Calculated properties

r2SCAN+rVV10 predicts that RbPd2Se3 in P-3m1 has a low-frequency dielectric constant of 13.

LDA predicts that Tc<sub>3</sub>BeAlSi<sub>4</sub> in Imm2, orthorhombic has a TDDFT absorption depth at 30.4 nm of 29.5 nm, a TDDFT absorption depth at 58.4 nm of 13.4 nm, a reflectance at a wavelength of 30.4 nm from time-dependent density functional theory of 0.23 % and a reflectance at a wavelength of 58.4 nm from time-dependent density functional theory of 34.2 %.

r2SCAN gives Nb<sub>2</sub>SnC MAX phase a density of 8.25 g/cm^3 and a total density of states (TDOS) at E<sub>F</sub> of 0.40 per eV per atom. In experiments on Nb2SnC (P63/mmc), the density is 8.4 g/cm³.

r2SCAN predicts that La<sub>3</sub>Ru in Pnma, orthorhombic has a Fermi velocity of 1.92 10⁵ m/s.

r2SCAN, for the best-conducting or the mean polarisation gives SrPtN in P42/mmc an E<sub>pl</sub> of the lowest plasmon mode (best-conducting or average polarization) of 12.99 eV.

r2SCAN gives Mg<sub>6</sub>SbPN<sub>2</sub> in I-42m, tetragonal a net magnetization of 0.0 μB/atom.

r2SCAN predicts that HoSI in Pmmn, orthorhombic has a hole deformation potential of 1.9 eV.

r2SCAN predicts that AgAuCl<sub>4</sub> in C2/c, monoclinic has a highest hole effective mass in any crystal direction of 3.81 m_e, a splitting between the top two valence bands at the VBM of 0.22 eV, a smallest vertical gap to the next band up among states near the conduction band edge of 0.25 eV, a minimum energy spacing between the highest and second-highest valence bands near the band edge of 0.12 eV and a r2SCAN limited electron DOS effective mass of 1.19 m_e.

r2SCAN gives KAu<sub>4</sub>Cd<sub>2</sub> in I4/mmm, tetragonal a volume per atom of 21 Å³/atom.

phonons alone in r2SCAN, at 300 K gives Nb<sub>2</sub>AlSb<sub>3</sub> in P-4m2, tetragonal a 300 K mean free path of conduction electrons of 16.3 nm.

r2SCAN+rVV10 predicts that TlPt<sub>2</sub>S<sub>3</sub> in P-3m1, trigonal has a low-frequency dielectric constant of 19.

r2SCAN predicts that InTiNbN<sub>4</sub> in Cmc2<sub>1</sub>, orthorhombic has a net magnetization of 0.0 μB/atom.

r2SCAN+D4 gives TeCl in Cm, monoclinic a calculated minimum vertical gap between the valence and conduction bands of 1.80 eV.

HSE06 predicts that PbBiHg<sub>2</sub>F<sub>7</sub> in Cmcm, orthorhombic has a calculated energy band gap of 3.5 eV.

HSE06+D3 predicts that Hg<sub>2</sub>ICl in I4mm, tetragonal has a calculated minimum vertical gap between the valence and conduction bands of 3.37 eV, a density of 7.56 g/cm^3 and an energy relative to the most stable decomposition products of 13 meV per atom.

r2SCAN+rVV10 predicts that K4HBr3 in Pm-3m has a net magnetization of 0.0 μB/atom.

r2SCAN, for the best-conducting or the mean polarisation predicts that Y<sub>2</sub>CuAl in Fm-3m, cubic (remark: above a zero of ε1 at 0.39 eV that is too damped to count) has an E<sub>pl</sub> of the lowest plasmon mode (best-conducting or average polarization) of 12.80 eV.

DD-r2SCANH with spin-orbit coupling gives RbCu<sub>3</sub>Br<sub>4</sub> in I222, orthorhombic a calculated energy band gap of 4.2 eV.

r2SCAN predicts that Tl<sub>3</sub>(TeO<sub>3</sub>)F in R3, rhombohedral has a calculated energy band gap of 2.8 eV.

r2SCAN gives SrCd<sub>2</sub>P<sub>2</sub> in P-3m1, trigonal a density of 5.18 g/cm^3, an energy relative to the most stable decomposition products of -92 meV per atom and a cohesive energy of 2.89 eV atom⁻¹.

r2SCAN gives perovskite LaWN<sub>3</sub> an electron density-of-states effective mass of 3.10 m_e, a lightest principal electron mass of 0.96 m_e, an electron effective mass in the heaviest direction of 1.12 m_e, a splitting between the lowest and next conduction bands at the conduction band minimum of 0.40 eV, a valence-band DOS effective mass of 3.24 m_e and a hole effective mass in the lightest direction of 1.40 m_e.

PBEsol gives Ni<sub>4</sub>Be<sub>3</sub>Si<sub>3</sub> in P-3m1, trigonal a formation energy per atom of -0.5 eV atom⁻¹.

HSE06 gives PtRhSeBr<sub>5</sub> in P-1, triclinic a calculated minimum vertical gap between the valence and conduction bands of 1.83 eV.

r2SCAN+rVV10 predicts that BaTe<sub>2</sub> in I4/mcm, tetragonal has a net magnetization of 0.0 μB/atom.